DFT results

At the ωB97M-V//ωB97X-D3(BJ) level, the gas-phase dissociative ionization e⁻ + BH2(NMe2) → BH2 + NMe2⁺ (rearranged) + 2 e⁻ (remark: not checked against measurements) shows a thermochemical threshold energy at 0 K of 11.45 eV.
At the r²SCAN ΔSCF on r²SCAN+rVV10 geometries level, a C atom (in CH3Zn; bonded to 3 H and Zn) of the adsorbed product of the step O-H* + ZnMe2 → O-ZnMe* + CH4 on hydroxylated (0001) surface of wurtzite ZnO with 5.6 bridging OH groups per nm² (adsorption density 0.92 nm⁻²) (remark: its lab check passed, but had no case like this; the slab has an unscreened polarization field; the slab's own field lowers the top's lines by roughly 0.2 eV against the substrate's; the product may have lower forms) shows a core-level C 1s binding energy (from the vacuum level of the adsorbate-free surface, calibrated to one measured line) of 287.11 eV.
At the r²SCAN-D4/SMD//B3LYP-D4 with no outer waters level, the aqueous conversion of [Bi(C2H5O7P2)(H2O)4] (roughly pentagonal bipyramidal, singlet, ligand bound by 1 alcohol O and 2 phosphoryl O, protonated at phosphoryl O ×2) to [Bi(C2H5O7P2)(H2O)3] (square pyramidal, singlet, ligand bound by 2 phosphoryl O, protonated at alcohol O and phosphoryl O) (balanced by liquid water; ligand, in any protonation state: 1-hydroxyethane-1,1-diphosphonate) (remark: not checked against measurements) shows a standard Gibbs energy change at 25 °C of 8.5 kJ/mol.
At the r²SCAN on r²SCAN+rVV10 geometries level, a C atom (in C6H17HfN3; bonded to 2 H and N, and to N of the surface) of reacted Hf(NMe2)4 (split into C6H17HfN3 (on N and Si), H (on N) and C2H6N (on Si)) on bare β-Si3N4 (10-10) surface (adsorption density 0.76 nm⁻²) (remark: other products may be lower) shows a Bader charge of C (ground state) of 0.72 e, a Bader charge of C (with the core hole, counting its charge) of -0.43 e and an adsorbate's gain of Bader electrons with the core hole (which overstates the charge transfer) of 0.68.
According to r²SCAN+rVV10//rev-vdW-DF2, SiH2I_ad on the CoSi(100) facet terminated by both Co and Si in the presence of 20.5 preadsorbed cobalt atoms per nm² (slab cell with a surface area of 1.17 nm²) (remark: the same calculation in rev-vdW-DF2 missed its lab check on clean surfaces; the energy of spin polarization is rev-vdW-DF2's; an adsorbed state may be short-lived; the slab's lower magnetic state isn't used) has a formation energy (against SiH4(g), HI(g) and H2(g)) of -3.81 eV.
At the DFT (r2SCAN) level, an In atom (bonded to 5 O; 2.84 Å from the defect) at an O vacancy with one H 4.0 Å away (charge -1; as H on metal; the missing O was bonded to 2 In and 2 Zn; the metals nearest to the vacant site are In at 1.3 Å, In at 1.7 Å, In at 2.8 Å, Zn at 3.8 Å and Ga at 3.8 Å) in amorphous In-Ga-Zn-O (In:Ga:Zn = 3:1:2) (remark: such values missed their lab check, which had only other elements; a learned potential made the glass; metals trap two of the electrons, and in HSE06 such forms are almost never as stable as charge +1) shows a quadrupole coupling C_Q of ¹¹⁵In of 436 MHz and a field-gradient asymmetry η of 0.32.
At the HSE06 on r²SCAN geometries level, an In atom (bonded to 6 O at 2.12 to 2.32 Å) in amorphous indium gallium oxide with an atomic In:Ga ratio of 1:1 (quenched structure 8, no defects) (remark: such values missed their lab check, which had only other elements; a learned potential made the glass) shows a quadrupole coupling C_Q of ¹¹⁵In of 200 MHz.
At the detailed balance with unit sticking on r²SCAN+rVV10//rev-vdW-DF2 level, Al(N(CH3)2)F2 on the Al-terminated NiAl(100) surface (remark: the same calculation in rev-vdW-DF2 missed its lab check on binding energies) shows a log10 of the desorption rate constant in s⁻¹ (200 °C) of -17.0, a log10 of the desorption rate constant in s⁻¹ (300 °C) of -10.9 and a log10 of the desorption rate constant in s⁻¹ (400 °C) of -6.6.
At the DFT (r2SCAN) level, an O atom (bonded to 1 In and 2 Zn; 2.78 Å from the defect) at interstitial H (charge -1; as H on metal; nearest metals In at 1.8 Å, Zn at 2.4 Å, Zn at 2.5 Å, In at 2.8 Å and Zn at 3.0 Å) in amorphous In-Ga-Zn-O (In:Ga:Zn = 2:1:3) (remark: not checked against measurements; a learned potential made the glass; usually not the lowest form at this charge; without the cell's charged background, about 0.2 eV higher per unit of positive charge; with the core hole its sign may differ) shows an initial-state O 1s binding-energy shift (relative to its element's mean in the defect-free film) of -0.25 eV and an initial-state O 1s binding-energy shift (relative to the same atom without the defect) of 0.12 eV.
According to DD-PBE0 on HSE06 geometries, Mg on Zr's site next to Ti on Zr's site in monoclinic ZrO2 (space group P21/c) (charge -1, spin 1/2, about C1 symmetry, nucleus: O with 2 Zr at 2.01 to 2.04 Å and 1 Mg at 2.10 Å, 2.71 Å from the atom with the most spin) (remark: this charge is never the stable one) has an isotropic ¹⁷O hyperfine coupling a of -6.88 MHz, an axial ¹⁷O hyperfine coupling b (A∥ = a + 2b) of -7.70 MHz, a quadrupole coupling eQVzz/h of ¹⁷O of 1.12 MHz and a net spin on the atom (in its Voronoi cell) of 0.044 electrons.
At the DFT-PBEsol level, Cl diffusion along the coincidence interface of Rh(111) with N-terminated WC-type TaN(0001) (matched at 16:13 surface cells, rotated by 13.9°, TaN strained by 1.5% and 1.5%) (remark: the same calculation in r2SCAN missed its lab check; an idealized interface) shows an activation energy including any defect formation (along [-101]) of 2.45 eV, an activation energy including any defect formation (along [1-21]) of 2.45 eV, an activation energy in the easiest direction minus the bulk's of -0.73 eV and an activation energy in the easiest direction minus the bulk's, plus the segregation energy of -2.29 eV.
At the DFT-PBEsol level, the band of the antisymmetric Ga-N stretch of NH bonded to three Ga (11 modes per cell) on GaN(10-10), with one F on each top Ga and one H on each top N (1.0 nm² per periodic cell) (remark: less sure, as it couples to atoms that were held) shows a harmonic wavenumber (intensity-weighted mean) of 575 cm-1.
According to LAK on r²SCAN geometries, AlSb (F-43m) with Ge on 6.25% of the Sb sites (1.1×10²¹ cm⁻³) (periodic array of neutral dopants, at the undoped r2SCAN+rVV10 lattice, no spin-orbit coupling) (remark: the same calculation in HSE06 missed its lab check) has an optical effective mass (undoped host with as many holes in rigid bands) of 0.446 m_e and a unscreened plasma energy (undoped host with as many holes in rigid bands) of 1.82 eV.
At the DFT (r2SCAN) level, F on O's site next to Zn on Ga's site in beta-Ga2O3 (space group C2/m) (charge 0, on the O site with 3 Ga at 1.84 to 1.94 Å and the Ga site with 4 O at 1.84 to 1.87 Å) (remark: such values missed their lab check) shows an initial-state O 1s binding-energy shift from the perfect crystal (mean over 2 atoms 2.3 Å from the defect's centre) of -0.54 eV, an initial-state O 1s binding-energy shift from the perfect crystal (one atom 2.5 Å from the defect's centre) of -0.35 eV, an initial-state O 1s binding-energy shift from the perfect crystal (mean over 2 atoms 3.1 Å from the defect's centre) of 0.17 eV, an initial-state O 1s binding-energy shift from the perfect crystal (mean over 2 atoms 3.2 Å from the defect's centre) of 0.05 eV, an initial-state O 1s binding-energy shift from the perfect crystal (one atom 3.5 Å from the defect's centre) of 0.27 eV and an initial-state O 1s binding-energy shift from the perfect crystal (mean over 2 atoms 3.7 Å from the defect's centre) of 0.14 eV.
At the PBE0-D3(BJ) on r²SCAN+rVV10 geometries level, the reaction Al-O + NH3 → Al-NH2 + H-O of one molecule with one Al-O bond in LaAlO3 with an amorphous structure (one typical scissile bond of 1.81 Å, first coordination shell of the attacked Al: 4 O, of the leaving O: 2 Al, 2 La at 94°, 97° and 158° from the bond) (remark: the same calculation in r2SCAN+rVV10 missed its lab check on reaction energies; a learned potential made the glass; other bonds change too; the search is unsure in glasses with a metal; the attacked bond doesn't fully break; the search may have missed a lower form) shows a reaction energy (from the free gas and the empty glass, negative if favourable) of 1.78 eV.
According to DFT (r2SCAN), substitutional Ru on the Al site in Ga7AlAs8 (space group F-43m) (alloy with an ordered atomic arrangement) (remark: the spin is unsure) has a unpaired electrons (charge +1) of 0.0, a unpaired electrons (charge 0) of 1 and a local moment on the Ru atom (charge 0, in its PAW sphere) of 0.55 μB.
At the RPBE//rev-vdW-DF2 level, the reaction TiCpCl3* → Ti(cyclo[CCHCHCHCH])Cl3* + H* on Al-terminated γ-TiAl(110) precovered with 17.5 Al per nm² (slab cell with a surface area of 1.37 nm²) (remark: the barrier may be too low, as DFT didn't follow the whole path; the saddle is mainly another motion than the bond's breaking) shows an energy of the transition state relative to the gas-phase reactant of 1.29 eV.
According to TASK, an interstitial H defect in the near-interface region of a SiO2/4H-SiC(11-20) stack (host a-SiO2, depth from interface 1: 4.3 Å, bonded neighbors: 1 O at q = +1, 1 Si at q = -1) (remark: one site in one model; its rebonding leaves an atom further out short of a bond; the H stays a proton, with its electrons on the stack's own atoms; not converged with the cell's size; the same calculation in HSE06 missed its lab check) has an effective correlation energy U (charge 0) of -0.86 eV.
According to hybrid DFT (HSE06), substitutional Mn on the Al site in wurtzite aluminum nitride (space group P63mc) (charge -1, spin 5/2, about C3v symmetry, nucleus: Al with 4 N at 1.84 to 1.91 Å, 3.12 Å from the atom with the most spin, mean of 6 alike) (remark: the isotropic part lacks core polarization) has an isotropic ²⁷Al hyperfine coupling a of 2.72 MHz and an axial ²⁷Al hyperfine coupling b (A∥ = a + 2b) of 0.60 MHz.
According to r²SCAN+rVV10, the etch step (*Ge)(*Si)GeH2 + H(g) → (*Ge)GeH3 + *Si• (H• breaking the Ge-Si back bond, from the Ge side; once the site has reacted with 1 H2) on dimerized Si0.5Ge0.5(100)-(2×1) with all dimer atoms singly capped by hydrogen (at a site with one Ge that starts bonded to H at 1.53, H at 1.54, Si at 2.39 and Ge at 2.43 Å, whose 2.39 Å bond breaks, 1.22 nm² cell) (remark: one random arrangement of the alloy) has a length of the new Ge-H bond in the product of 1.54 Å.
According to r²SCAN+rVV10, layered hexagonal (held flat) GaN with Zn on 16.7% of the cation sites and Si on 16.7% of the cation sites (clamped to the wurtzite phase's (0001) plane at +2% biaxial strain, one quasi-random Ga32Zn8Si8N48 cell) (remark: the same calculation in HSE06 missed its lab check) has a calculated band gap (counting any defect levels) of 1.83 eV.
At the r²SCAN on HSE06 geometries level, substitutional Co on the Hf site in zircon-type hafnium silicate (charge +1, spin 3, about C1 symmetry, nucleus: O with 1 Si at 1.64 Å, 1 Co at 1.93 Å and 1 Hf at 2.28 Å, 1.93 Å from the atom with the most spin) (remark: a lower, rearranged state exists; the ground state is unsure) shows a quadrupole coupling eQVzz/h of ¹⁷O of -3.81 MHz and a net spin on the atom (in its Voronoi cell) of 0.187 electrons.
At the hybrid DFT (HSE06) level, a pair made of substitutional N on the O site and substitutional N on the O site in cuprite cuprous oxide (lowest-energy configuration for each charge state) (remark: the spin is unsure; the supercell may bias an open shell's anisotropy; not checked against measurements) shows a transition level above the valence band top at a hydrostatic volume change of -1.5% (0/-1) of 0.532 eV, a transition level above the valence band top at a hydrostatic volume change of +1.5% (0/-1) of 0.545 eV, a transition level above the valence band top at -2% biaxial strain in the (001) plane in the most favourable orientation (0/-1) of 0.518 eV, a transition level above the valence band top at +2% biaxial strain in the (001) plane in the most favourable orientation (0/-1) of 0.427 eV, a transition level above the valence band top at -1% strain under uniaxial stress along [110] in the most favourable orientation (0/-1) of 0.521 eV and a transition level above the valence band top at +1% strain under uniaxial stress along [110] in the most favourable orientation (0/-1) of 0.521 eV.
At the B3LYP-D4/C-PCM level, the second saddle point on the path by which F⁻ cleaves the Si–O bond of the SiO2 model compound Si(OH)2F-OSi(OH)3 in water (6 further explicit waters, etchant at 1 mol/L, associative path; at this point: Si-O breaks) shows a Si-O distance (bond to the leaving group) of 2.569 Å and a magnitude of the imaginary frequency of 95 cm-1.
At the harmonic transition-state theory on rev-vdW-DF2 level, the reaction (CH3)2NNH2* → N(CH3)2* + NH2* on Mo(110) precovered with 5.3 I per nm² (1.12 nm² cell) (remark: this method missed its lab check on clean surfaces' barriers; the barrier may be too high, as the path starts above the reactants' lowest state; the layer rearranges into a higher form than its reference, and a lower one may exist; may be too fast, as any rise to the separated fragments isn't counted) shows a log10 of the forward rate constant in s⁻¹ (200 °C) of 4.6, a log10 of the forward rate constant in s⁻¹ (300 °C) of 5.9 and a log10 of the forward rate constant in s⁻¹ (400 °C) of 6.9.
According to DFT (r2SCAN), an O atom (bonded to 2 In and 2 Zn at 1.99 to 2.27 Å) in amorphous In-Ga-Zn-O (In:Ga:Zn = 5:1:6) (quenched structure 6, no defects) (remark: such values missed their lab check; a learned potential made the glass) has a quadrupole coupling C_Q of ¹⁷O of 4.47 MHz and a field-gradient asymmetry η of 0.70.
According to PBEsol ΔSCF on r²SCAN+rVV10 geometries, an F atom (in F4W; bonded to W, and to Ti of the surface; one of 4 alike) of the adsorbed product of the step WF5* → WF4* + F* (earlier: WF6 dissociates at its bond to F) on bare TiN(100) (coverage 0.86 per nm²) (remark: its lab check passed, but had no case like this; the product may have lower forms) has a core-level F 1s binding energy (from the Fermi level, calibrated to one measured line) of 685.17 eV.
According to spin-polarized r²SCAN+rVV10 on geometries relaxed without spin, a shorted KNbO3-based FeCAP (P4mm phase, (001) orientation) with V(001) electrodes (16 cation planes thick, ending in NbO2 below and KO above, bcc V strained to fit the film, abrupt single-domain model, polarized away from the top interface) (remark: the same calculation in HSE06 missed its lab check; the electrode is strained by up to 5.8%; sensitive to the k-mesh; carriers spilled into the film in r2SCAN+rVV10, so barriers and fields reflect a pinned band edge, not the interface) has an electron barrier (interface that the polarization points away from) of -0.38 eV, an electron barrier (interface that the polarization points toward) of -0.23 eV, a hole barrier (interface that the polarization points away from) of 2.37 eV and a hole barrier (interface that the polarization points toward) of 2.21 eV.
According to DFT (r2SCAN), a pair made of substitutional Mg on the Zn site and a vacant In site in IGZO (space group P2/m) (cation-ordered model, 6-fold O-coordinated In site, mean neighbour distance 2.19 Å, spin moment 1 μB at charge -2 and 0 μB at charge -3) (remark: the same atoms are lower as another defect; the pair isn't bound at some charges; such barriers missed their lab check, and real ones can be far lower) has a classical capture barrier from the configuration-coordinate curves (electron capture at charge -2) of 0.20 eV.
According to DD-r²SCAN, interstitial H in zinc-blende ZnSe (space group F-43m) (net spin 0 μB at charge +1 and 1 μB at charge 0) (remark: a lower electronic state was found; one charge is never the lowest (negative U); from an extrapolated curve; such values missed their lab check) has a relaxation energy (charge 0, from the geometry of charge +1) of 1.52 eV.
At the PBE0-D3(BJ)/SMD//B3LYP-D4 level, the cleavage of the Si–Br bond in the Si(SiH3)3–Br cluster model of halogen-etched silicon by OH⁻ in aqueous solution (6 additional explicit H₂O, etchant at 1 mol L⁻¹, alternative pathway (associative) rather than the lowest found) (remark: this method missed its lab check; rough, as a constrained structure stands in for a saddle) shows a Gibbs energy barrier at 25 °C (largest rise from the reactants or any minimum reached first) of 36.8 kJ/mol.
At the HSE06 + one-dimensional multiphonon theory level, a pair made of substitutional N on the As site and a vacant As site in zinc blende gallium arsenide (spin state with total moment 0 μB for defect charge +3 and 1 μB for defect charge +2) (remark: one charge is never the lowest (negative U); depends on where the coupling is taken; such values missed their lab check badly, and real capture can be far faster) shows a direct multiphonon capture cross-section at 300 K (hole capture at charge +2) of 5.2e-18 cm², a direct multiphonon capture cross-section at 150 K (hole capture at charge +2) of 1.2e-18 cm², a direct multiphonon capture cross-section at 450 K (hole capture at charge +2) of 8.5e-18 cm², a direct multiphonon capture coefficient at 300 K (hole capture at charge +2) of 7.9e-11 cm³/s and an activation energy of the capture cross-section near 300 K (hole capture at charge +2) of 0.04 eV.